Calculated properties

Crystal & Symmetry & Case & Method & Remark & Result \\
\hline
Ag1 Cu2 Zn3 & P4/mmm & - & DFT-HSE06 & doubtful: it relaxed to a cell whose proportions differ from the given one's by over 8% & lowest optical phonon at the zone centre (negative if imaginary) 84.21 cm⁻¹ \\
TaW2MoN4 & Pmm2 & - & PET-MAD-S 1.6 (machine-learned potential) & - & volume 10.3 Å³ per atom \\
Cl6 Mo1 & P-31m & under 0.5 GPa & PBE0 & - & calculated band gap 2.62 eV \\
Ge1 Si2 Sn3 & Imm2 & -1.5% (001) biaxial strain, out-of-plane dimension fixed & DFT-r2SCAN & - & energy relative to the unstrained cell 5.695 meV/atom; mean in-plane stress, positive in tension -2.283 GPa \\
ordered Sn0.25Ge0.375Si0.375 & Pm & - & HSE12s+SOC & - & calculated band gap 0.44 eV \\
antiperovskite La3AlC & - & - & OFR2 & - & energy of formation -0.31 eV per atom \\
Br2 Cl1 In1 Sr1 & P2_1/m & (001) plane strained biaxially by -2.4% & DFT-r2SCAN & - & lowest optical phonon at the zone centre (negative if imaginary) 28.42 cm⁻¹; mean electronic relative permittivity 3.626; long-wavelength refractive index (mean over directions) 1.904 \\
ordered Ba0.5Sr0.5I0.5Cl1.5 & R3m & - & DFT-r2SCAN & doubtful & mean electron mass 0.38 electron masses \\
Ca4S3Se & P4/mmm & at 1.5 GPa & HISS & - & calculated smallest direct gap 3.646 eV \\
Ag2Al2Se3S & C2 & - & DD-r²SCANH & - & calculated band gap 2.85 eV \\
Sr2LuWO6 & C2/m & - & PET-OMAD-S (machine-learned potential) & - & lowest optical phonon at the zone centre (negative if imaginary) 81.17 cm⁻¹ \\
N5 Ta4 W1 & P-6m2 & - & vdW-DF-cx & - & density of states within about 0.2 eV of the Fermi level 0.245 states/eV per atom \\